DFT results

DFT (LDA) predicts that trigonal Pb<sub>2</sub>SiGeC<sub>2</sub> [No. 156] (remark: doubtful: the cell and its end members may not have kept one structure) has an energy relative to the composition-weighted average of Pb<sub>2</sub>SiGe<sub>3</sub> and Pb<sub>2</sub>SiC<sub>3</sub> in their P3m1 forms of -34.70 meV/atom.